First-principles data

Formula; Symmetry; System; Method; Remark; Result
monoclinic HfO2; -; Mg_Hf–Ta_Hf pair, charge 0, spin 1/2, about C1 symmetry, nucleus: Mg with 6 O at 2.01 to 2.25 Å, part of the defect, 2.16 Å from the atom with the most spin; hybrid DFT (HSE06); "this charge is never the stable one; the isotropic part lacks core polarization"; "isotropic ²⁵Mg hyperfine coupling a 2.04 MHz; axial ²⁵Mg hyperfine coupling b (A∥ = a + 2b) -0.25 MHz"
reaction Ni(CH2CHCH2)(Cp)* → Ni(Cp)* + CH2CHCH2* on Ni-terminated δ-Ni2Si(100) (axes b < a < c) precovered with 3.8 Cl per nm²; -; cell cross-section 1.05 nm^2; harmonic transition-state theory on r2SCAN+rVV10//rev-vdW-DF2; "the same calculation in rev-vdW-DF2 missed its lab check on clean surfaces' barriers; the layer rearranges into a higher form than its reference, and a lower one may exist; the barrier may be too high, as the path starts above the reactants' lowest state; may be too fast, as any rise to the separated fragments isn't counted"; "log10 of the forward rate constant in s⁻¹ (200 °C) 6.8; log10 of the forward rate constant in s⁻¹ (300 °C) 8.0; log10 of the forward rate constant in s⁻¹ (400 °C) 8.8"
Ag; Fm-3m; point defect Al_Ag; DFT (r2SCAN); -; "Bader charge of Al 0.99 e; magnetic moment of Al 0 μB; shortest Al-Ag distance 2.87 Å"
low-cristobalite SiO2(101) carrying 4.9 single (Q³) SiOH groups per 100 Å²; -; "reaction Al-O-H* + GaMe3 → Al-O-GaMe2* + CH4 (next cycle's ligand exchange; following O-H* + AlMe3 → O-AlMe2* + CH4 and then O-AlMe2* + H2O → O-AlMe(OH)* + CH4 and then O-AlMe(OH)* + H2O → O-Al(OH)2* + CH4; the grafted Al is bonded to one O and one OH of the surface), slab area 1.63 nm² per cell"; RPBE//r2SCAN+rVV10; "not checked against measurements; the reference surface relaxed to a lower form; the starting fragment isn't quite the equation's"; "adsorption energy before reaction (negative if bound) -0.21 eV; reaction energy (from the separated reactants to the separated products) -1.58 eV; reaction energy (from the separated reactants to the adsorbed products, before desorption) -1.45 eV; desorption energy of the gaseous product -0.13 eV"
bare IrO2(110); -; "etch step *Ir + *OH + HF(g) → *Ir-F + H2O(g) (HF turning OH into H2O; once the site has reacted with 1 HF), 1.20 nm² cell"; rev-vdW-DF2//r2SCAN+rVV10; "not checked against measurements; its electronic state is in doubt; other bonds change too; the saddle covers only part of the step"; reverse barrier (from the adsorbed products) 0.14 eV
InP; -; point defect Re_In, total magnetic moment 2 μB for q = +2 and 1 μB for q = +1; DD-r2SCAN; -; "transition level above valence band (+2/+1) 0.29 eV; transition level below conduction band (+2/+1) 1.19 eV"
gas-phase oxidative addition NbCp(CO)3 + SiH2Cl2 → Nb(SiH2Cl)CpCl(CO)3; -; -; ωB97X-D3(BJ); -; Hirshfeld charge on the Nb in the product 0.34 e
Ce_Ga-doped α-Ga2O3 (R-3c) at 3.12% Ga-site occupancy (1.3×10^21 cm^-3); -; neutral dopants on a regular lattice, r2SCAN cell of the dopant-free crystal, SOC off; HSE06 on r2SCAN geometries; not checked against measurements; "theoretical band gap of the undoped host 4.616 eV; theoretical gap between the doped cell's filled and empty bands (at the sampled k-points) 1.037 eV"
amorphous In-Zn oxide (In:Zn = 1:3); -; "In atom (bonded to 6 O and 1 H; to 6 O without the defect; 2.09 Å from the defect) at an O vacancy with one H 4.1 Å away (charge -1; as H on metal; the missing O was bonded to 1 In and 3 Zn; the metals nearest to the vacant site are In at 1.4 Å, Zn at 1.8 Å, Zn at 2.1 Å, Zn at 2.7 Å and Zn at 3.3 Å)"; DFT (r2SCAN); "not checked against measurements; a learned potential made the glass; it may ionize in a larger cell; metals trap two of the electrons, and in HSE06 such forms are almost never as stable as charge +1; without the cell's charged background, about 0.2 eV higher per unit of positive charge; with the core hole its sign may differ"; "initial-state In 1s binding-energy shift (relative to its element's mean in the defect-free film) 0.16 eV; initial-state In 1s binding-energy shift (relative to the same atom without the defect) 0.19 eV"
CH2CHCHCH2 adsorbed on Al-terminated Ni2Al3(10-11); -; -; RPBE//rev-vdW-DF2; the same calculation in rev-vdW-DF2 missed its lab check on binding energies; "harmonic free energy of adsorption at 10 Pa (200 °C) -0.33 eV; harmonic free energy of adsorption at 10 Pa (300 °C) -0.04 eV; harmonic free energy of adsorption at 10 Pa (400 °C) 0.23 eV"
amorphous Ga-Zn-O with Ga:Zn = 5:1; -; "O vacancy with two H 2.3 and 2.4 Å away (charge +1; as H2; the missing O was bonded to 3 Ga; the metals nearest to the vacant site are Ga at 1.7 Å, Ga at 2.6 Å, Ga at 2.8 Å, Ga at 2.9 Å and Ga at 3.4 Å)"; HSE06 on r2SCAN geometries; "not checked against measurements; a learned potential made the glass; this form is never the stable one in HSE06"; "standard deviation of the whole ESR pattern from In, Ga and H hyperfine splittings 165.1 mT; standard deviation of the whole ESR pattern from In, Ga and H hyperfine splittings (without the nucleus that adds most) 3.9 mT; participation ratio of the spin (as a share of a cell of about 170 atoms) 0.017"
inward migration of N at the mixed Mo/Si-terminated (110) surface of tetragonal MoSi2; -; 5.6 nitrogen adatoms per square nanometer (3 per cell), all left on the surface but the most weakly bound, which moves from its best buried site no deeper than 2.15 Å to its best site 2.15 to 4.3 Å deep; BEEF-vdW on rescaled rev-vdW-DF2 geometries; "not checked against measurements; metastable, as a structure with another adatom moved lies lower; not the effective barrier, as the route passes a lower minimum that would trap the atom"; energy of the saddle point relative to the starting site (without zero-point energy) 2.25 eV